First-principles data

- PdGa<sub>4</sub>Al (space group #140), Ga<sub>Pd</sub><sup>0</sup> defect, 24-atom host supercell, chemical potentials taken from the elemental phases: DFT (r2SCAN) (remark: doubtful) energy of formation 2.7 eV
- Zr<sub>2</sub>MoAu (space group #123), Mo<sub>Zr</sub><sup>0</sup> defect, 32-atom host supercell, chemical potentials taken from the elemental phases: PET-OMAD-S (machine-learned potential) energy of formation 1.1 eV
- Tl<sub>2</sub>PdClBr<sub>3</sub> (space group #38), V<sub>Br</sub><sup>0</sup> defect (site 2 of 2), 28-atom host supercell, chemical potentials taken from the elemental phases: DFT (PBEsol) energy of formation 2.1 eV
- SrBiO3 (space group R3), neutral Sr vacancy (site 1 of 2), 30-atom cell, from the pure elements: DFT (r2SCAN) energy of formation 7.7 eV
- HfIr<sub>6</sub>Si<sub>4</sub> (space group #187), Hf<sub>Ir</sub><sup>0</sup> defect (11-fold site), 33-atom host supercell, chemical potentials taken from the elemental phases: vdW-DF-cx (remark: doubtful: it includes the strain energy of another functional's geometry) energy of formation 0.1 eV
- Y<sub>4</sub>Ir<sub>4</sub>Ga (space group #12), V<sub>Ir</sub><sup>0</sup> defect (10-fold site), 27-atom host supercell, chemical potentials taken from the elemental phases: r²SCAN+SOC (remark: doubtful: it includes the strain energy of another functional's geometry) energy of formation 1.6 eV
- Rb<sub>2</sub>MoBr<sub>5</sub>I (space group #107), V<sub>Mo</sub><sup>0</sup> defect, 36-atom host supercell, chemical potentials taken from the elemental phases: hybrid DFT (HSE06) (remark: doubtful: it includes the strain energy of another functional's geometry) energy of formation 3.6 eV
- CdSn2S3 (space group Imm2), neutral Cd interstitial, 30-atom cell, from the pure elements: DFT (LDA) (remark: doubtful: it includes the strain energy of another functional's geometry) energy of formation 0.9 eV
- HfTaSe (space group #129), V<sub>Hf</sub><sup>0</sup> defect, 24-atom host supercell, chemical potentials taken from the elemental phases: HSE06+D3(BJ) (remark: doubtful: it includes the strain energy of another functional's geometry) energy of formation 3.4 eV
- La<sub>2</sub>Cu<sub>4</sub>Ga<sub>3</sub>Sn (space group #115), Cu<sub>Ga</sub><sup>0</sup> defect (4-fold site), 30-atom host supercell, chemical potentials taken from the elemental phases: hybrid DFT (HSE06) (remark: doubtful: it includes the strain energy of another functional's geometry) energy of formation 0.6 eV
- Ca<sub>2</sub>MnRh<sub>3</sub> (space group #166), Mn<sub>Rh</sub><sup>0</sup> defect, 36-atom host supercell, chemical potentials taken from the elemental phases: hybrid DFT (HSE06) (remark: doubtful: it includes the strain energy of another functional's geometry) energy of formation 0.9 eV
- Rb<sub>2</sub>Mg<sub>3</sub>GeP<sub>4</sub> (space group #21), He<sub>i</sub><sup>0</sup> defect, 30-atom host supercell, chemical potentials taken from the elemental phases: MACE-MPA-0 (machine-learned potential) energy of formation 0.1 eV
- Pd<sub>3</sub>Cu<sub>3</sub>Sn<sub>2</sub> (space group #25), Cu<sub>Pd</sub><sup>0</sup> defect (site 2 of 2), 32-atom host supercell, chemical potentials taken from the elemental phases: PET-MAD-S 1.6 (machine-learned potential) energy of formation 0.6 eV
- Ga2NAs (space group R3m), neutral Ga vacancy (4-fold site), 28-atom cell, from the pure elements: DFT (r2SCAN) energy of formation 1.0 eV
- MgZn<sub>2</sub>O<sub>3</sub> (space group #38), V<sub>Mg</sub><sup>0</sup> defect (site 2 of 2), 24-atom host supercell, chemical potentials taken from the elemental phases: r²SCAN+rVV10 energy of formation 8.3 eV
- Ag12In3Sn (space group Fmmm), neutral Ag vacancy (next to 8 Ag and 4 In), 32-atom cell, from the pure elements: hybrid DFT (HSE06) (remark: doubtful: it includes the strain energy of another functional's geometry) energy of formation 0.7 eV
- YNbAsO (space group #129), V<sub>As</sub><sup>0</sup> defect, 32-atom host supercell, chemical potentials taken from the elemental phases: r²SCAN+rVV10 energy of formation 3.2 eV
- HfTi4C5 (space group I4/m), neutral Ti vacancy, 40-atom cell, from the pure elements: DFT (PBEsol) energy of formation 9.1 eV
- Ti<sub>2</sub>FeCoSb<sub>2</sub> (space group #160), Sb<sub>Co</sub><sup>0</sup> defect, 24-atom host supercell, chemical potentials taken from the elemental phases: SevenNet-0 (machine-learned potential) energy of formation 3.4 eV
- NbMoAg2Al4 (space group Pmm2), neutral Al vacancy (site 4 of 4), 32-atom cell, from the pure elements: r²SCAN+SOC (remark: doubtful: it includes the strain energy of another functional's geometry) energy of formation 2.9 eV
- TiMn<sub>2</sub>Pt (space group #123), V<sub>Pt</sub><sup>0</sup> defect, 32-atom host supercell, chemical potentials taken from the elemental phases: DFT (PBEsol) energy of formation 3.9 eV
- Hf<sub>4</sub>GaAlN<sub>2</sub> (space group #187), V<sub>Al</sub><sup>0</sup> defect, 32-atom host supercell, chemical potentials taken from the elemental phases: DFT (PBEsol) energy of formation 3.2 eV
- Mg4Sn3Ge3O16 (space group P3m1), neutral O vacancy (next to 3 Ge and 1 Mg), 26-atom cell, from the pure elements: SCAN (remark: doubtful: it includes the strain energy of another functional's geometry) energy of formation 5.5 eV
- CaPd2In7 (space group I4/mmm), neutral In-on-Pd antisite, 30-atom cell, from the pure elements: r²SCAN+SOC (remark: doubtful: it includes the strain energy of another functional's geometry) energy of formation 1.7 eV